First-principles data

| Crystal | Symmetry | Case | Theory | Mean lattice thermal conductivity at 300 K by the Boltzmann equation in r2SCAN, with one element's mass changed [W/(m K)] | Lattice thermal conductivity in its best direction at 300 K by the Boltzmann equation in r2SCAN, with one element's mass changed [W/(m K)] | Lattice thermal conductivity in its worst direction at 300 K by the Boltzmann equation in r2SCAN, with one element's mass changed [W/(m K)] | Ratio of the best direction's lattice thermal conductivity to the worst's at 300 K by the Boltzmann equation in r2SCAN, with one element's mass changed | Mean lattice thermal conductivity with one isotope of each element at 300 K by the Boltzmann equation in r2SCAN, with one element's mass changed [W/(m K)] | Mean width of the phonons, as a share of their frequency, at 300 K by the Boltzmann equation in r2SCAN, with one element's mass changed [%] |
|---|---|---|---|---|---|---|---|---|---|
| MgSb2O4 | P42/mbc | temperature: 300, mass of: Mg, mass: 65.4 | Boltzmann equation in r2SCAN, with Mg's mass set to 65.4 | 4.08 | 5.43 | 3.40 | 1.60 | 4.13 | 1.79 |
| TmCaNaS₃ | Imm2 | temperature: 300, mass of: Ca, mass: 173.0 | Boltzmann equation in r2SCAN+rVV10, with Ca's mass set to 173 | 6.30 | 7.56 | 4.33 | 1.75 | 6.38 | 1.67 |